Task: estimate the PET-OMat-S (machine-learned potential) result for Ti2GeN (R-3m).
Answer: softest optical mode frequency at q = 0 (negative if unstable) 103.5 1/cm

Q: What does PBEsol give for a vanadium-on-scandium substitution in NiAs-type scandium monotelluride (P6_3/mmc) (on 1 of 24 sublattice sites)?
A: The substitution energy is 2.4 eV.

Q: What does PBEsol give for a (11-20) slab of RhCo3Pt (thickness ≈ 8 Å, Ir substituted for the outermost Rh)?
A: The average distance from each atom to its closest neighbor is 2.400 Å, the vertical distance between the top and bottom atoms is 6.790 Å and the minimum distance d_min from a substitution site to any atom in the rest of the slab is 2.506 Å.

Task: estimate the r2SCAN result for Al2B4SbPAs4 (Cm).
Answer: bulk modulus B 105 GPa

Q: What does HSE06 give for Pd8SbSe2 (C2/m)?
A: The calculated energy band gap is 0.0 eV.

Task: estimate the PET-MAD-S 1.6 (machine-learned potential) result for the (11-20) face of SrGaSiH (P3m1) (thickness t = 6.2 Å).
Answer: surface energy 0.9 J/m2

Task: estimate the PET-OMat-S+D3(BJ) (machine-learned potential) result for magnesium germanium nitride (MgGeN2) (P2_1/c).
Answer: formation energy -0.7 eV per atom

Task: estimate the LDA result for ordered Cu2SiTe0.5Se2.5 (P1) (remark: doubtful: it includes the strain energy of another functional's geometry).
Answer: energy of mixing ΔE_mix (reference states: Cu2SiSe3 and Cu2SiTe3, both in space group Cc) 15.03 meV per atom

Task: estimate the PBEsol result for a (001) film of La2Au4Ag3 (about 7 Å thick (on the ordered crystal's own axes), with Pt for the outermost Au).
Answer: average distance from each atom to its closest neighbor 2.829 Å, vertical distance between the top and bottom atoms 4.802 Å and minimum distance d_min from a substitution site to any atom in the rest of the slab 2.754 Å

Q: What does PBEsol give for a germanium-on-manganese substitution in full-Heusler MnCo2Si (on 1 of 8 sublattice sites)?
A: The DOS within ~0.4 eV of EF is 0.385 states/eV per atom, the spin polarization near EF is 50.00 %, the net spin magnetization integrated over the cell is 37 Bohr magnetons and the maximum atom-resolved spin moment is 2.970 Bohr magnetons.

Q: What does vdW-DF-cx give for a neutral iron vacancy defect in CaFe4Al8 (I4/mmm) (pure-element reservoirs, 26-atom supercell) (remark: doubtful: it includes the strain energy of another functional's geometry)?
A: The formation energy E_f is 1.9 eV.

Q: What does r2SCAN give for palladinite (palladous oxide)?
A: The a-axis lattice constant is 3.056 Å and the lattice constant c is 5.373 Å.
Measurements on it find a = 3.035, c = 5.325 Å (tetragonal).

Task: estimate the LDA result for TaWMo2 (Immm).
Answer: DOS within ~0.2 eV of EF 0.429 states/eV per atom and average vF 7.596 10⁵ m/s

Q: What does r2SCAN give for the (110) face of Nb5Te4 (I4/m) (thickness t = 14.5 Å)?
A: The DOS within ~0.2 eV of EF is 0.510 states/eV per atom.

Q: What does PBEsol give for Pd5AuIn2 (I4/mmm)?
A: The cell volume per atom is 16 Å³/atom.

Q: What does HSE06 give for an indium-on-gallium substitution (site 1 of 4) in Ga6P2As3Sb (Pmm2) (on 1 of 12 sublattice sites) (remark: doubtful: it includes the strain energy of another functional's geometry)?
A: The substitution energy is 0.4 eV.